Simulation summary

formula & functional & remark & electronic dielectric constant & static dielectric constant \\
\hline
amorphous Al95La5 oxide & r2SCAN+rVV10 & a learned potential made the glass & 2.90 & 9.41 \\
Al$_{0.59}$Sr$_{0.29}$Hf$_{0.12}$O$_{1.415}$ glass & r2SCAN+rVV10 & a learned potential made the glass & 3.01 & 10.4 \\
La$_{0.5}$Zr$_{0.5}$O$_{x}$N$_{y}$ glass (N/(N+O) = 0.25) & r2SCAN+rVV10 & a learned potential made the glass & 5.09 & 25.5 \\
Al$_{0.52}$Si$_{0.3}$Y$_{0.18}$O$_{x}$N$_{y}$ glass (N/(N+O) = 0.13) & r2SCAN+rVV10 & a learned potential made the glass & 3.02 & 10.0 \\
Zr$_{0.59}$Y$_{0.35}$Ti$_{0.06}$O$_{1.825}$ glass & r2SCAN+rVV10 & a learned potential made the glass & 4.43 & 23.5 \\
Hf$_{0.65}$Ba$_{0.35}$O$_{1.65}$ glass & r2SCAN+rVV10 & a learned potential made the glass & 3.87 & 17.7 \\
Zn$_{0.68}$In$_{0.32}$O$_{1.16}$ glass & r2SCAN+rVV10 & a learned potential made the glass & 4.50 & 15.0 \\
Si$_{0.61}$Mg$_{0.28}$Al$_{0.11}$O$_{1.665}$ glass & r2SCAN+rVV10 & a learned potential made the glass & 2.43 & 6.01 \\
Ti$_{0.47}$Zn$_{0.34}$Nb$_{0.19}$O$_{1.755}$ glass & r2SCAN+rVV10 & a learned potential made the glass & 5.01 & 26.8 \\
Ge$_{44}$Se$_{24}$Te$_{32}$ glass & r2SCAN+rVV10 & a learned potential made the glass & 14.8 & 30.7 \\
Al$_{0.9}$Sc$_{0.1}$O$_{x}$N$_{y}$ glass (N/(N+O) = 0.27) & r2SCAN+rVV10 & a learned potential made the glass & 3.42 & 10.4 \\
amorphous In79Zn11Zr10 oxide & r2SCAN+rVV10 & a learned potential made the glass & 4.48 & 16.1 \\
Si$_{0.79}$B$_{0.21}$O$_{x}$N$_{y}$ glass (N/(N+O) = 0.29) & r2SCAN+rVV10 & a learned potential made the glass & 2.63 & 4.85 \\
Al$_{0.54}$Ba$_{0.25}$Si$_{0.16}$Sr$_{0.05}$O$_{1.43}$ glass & r2SCAN+rVV10 & a learned potential made the glass & 2.80 & 10.2 \\
amorphous Ta71Si24Al5 oxide & r2SCAN+rVV10 & a learned potential made the glass & 3.47 & 12.4 \\
Ge$_{31}$Se$_{34}$Si$_{35}$ glass & r2SCAN+rVV10 & a learned potential made the glass & 11.3 & 14.8 \\
Ti$_{0.85}$Hf$_{0.15}$O$_{2}$ glass & r2SCAN+rVV10 & a learned potential made the glass & 5.39 & 29.2 \\
Sn$_{0.47}$Zn$_{0.4}$In$_{0.13}$O$_{1.535}$ glass & r2SCAN+rVV10 & a learned potential made the glass & 4.28 & 15.1 \\
Si$_{0.83}$Ca$_{0.17}$O$_{x}$N$_{y}$ glass (N/(N+O) = 0.05) & r2SCAN+rVV10 & a learned potential made the glass & 2.39 & 5.50 \\
Ga$_{22}$Sn$_{24}$Te$_{54}$ glass & r2SCAN+rVV10 & a learned potential made the glass & 15.9 & 32.4 \\
Si$_{0.59}$Mg$_{0.41}$O$_{1.59}$ glass & r2SCAN+rVV10 & a learned potential made the glass & 2.48 & 6.54 \\
H-N-Si glass (30 at.% N and 30 at.% Si, balance H, 2.188 g/cm3) & r2SCAN+rVV10 & a learned potential made the glass & 3.62 & 6.21 \\
As$_{5}$Se$_{95}$ glass & r2SCAN+rVV10 & a learned potential made the glass & 7.69 & 9.74 \\
N$_{0.55}$Si$_{0.45}$ glass (2.714 g/cm3) & r2SCAN+rVV10 & a learned potential made the glass & 4.47 & 8.66 \\
Ge$_{5}$Se$_{85}$Te$_{10}$ glass & r2SCAN+rVV10 & a learned potential made the glass & 8.22 & 11.9 \\
Ti$_{0.71}$Al$_{0.29}$O$_{1.855}$ glass & r2SCAN+rVV10 & a learned potential made the glass & 4.75 & 22.1 \\
In$_{0.52}$Sn$_{0.48}$O$_{1.74}$ glass & r2SCAN+rVV10 & a learned potential made the glass & 4.39 & 16.2 \\
Hf$_{0.48}$Sr$_{0.22}$Al$_{0.2}$Ba$_{0.1}$O$_{1.58}$ glass & r2SCAN+rVV10 & a learned potential made the glass & 3.55 & 15.0 \\
Ti$_{0.51}$Nb$_{0.39}$Si$_{0.1}$O$_{2.195}$ glass & r2SCAN+rVV10 & a learned potential made the glass & 4.70 & 23.6 \\
Si$_{0.84}$B$_{0.1}$Ba$_{0.06}$O$_{x}$N$_{y}$ glass (N/(N+O) = 0.68) & r2SCAN+rVV10 & a learned potential made the glass & 3.37 & 7.41 \\
N$_{0.39}$H$_{0.31}$Si$_{0.3}$ glass (2.412 g/cm3) & r2SCAN+rVV10 & a learned potential made the glass & 3.85 & 7.36 \\
La$_{0.89}$Al$_{0.11}$O$_{1.5}$ glass & r2SCAN+rVV10 & a learned potential made the glass & 4.20 & 27.4 \\